First-principles data

With CCSD(T) at the basis limit, we obtain for SiF2 leaving F2(H3SiO)Si-SiF3 an E_a of 2.074 eV and a net energy change on reaction of 1.127 eV.
Calculations on the elimination of CO from (H3C)3Si-OCF with MP2 (Psi4) yield an E_a of 0.638 eV and a net energy change on reaction of -2.376 eV.
With CCSD(T) at the basis limit, we obtain for the HF + (H3SiO)3Si-OH reaction an E_a of 0.851 eV and a net energy change on reaction of -0.431 eV.
Calculations on H3Si-OSiH3 + COF2 (exchange) with CCSD(T) at the basis limit yield an E_a of 1.425 eV and a net energy change on reaction of -0.619 eV.
With CCSD(T) at the basis limit, we obtain for the reaction of HF with H2Si in an H-capped Si4O4 ring an E_a of 0.832 eV and a net energy change on reaction of -0.374 eV.
With ωB97M-V (Psi4, basis: jun-cc-pV(Q+d)Z), we obtain for the reaction of HF and H2O with F(H3SiO)2Si-OSiH3 an E_a of 0.126 eV.
With CCSD(T) at the basis limit, we obtain for the elimination of CO from (H3SiO)3Si-OCF an E_a of 0.619 eV and a net energy change on reaction of -2.424 eV.
Calculations on H3Si-OH + COF2 (exchange) with CCSD(T) at the basis limit yield an E_a of 1.348 eV and a net energy change on reaction of -0.819 eV.
Calculations on the elimination of HCOF from (H3C)3Si-OCHF2 with CCSD(T) (PySCF, jul-cc-pV(D+d)Z) yield an E_a of 1.342 eV.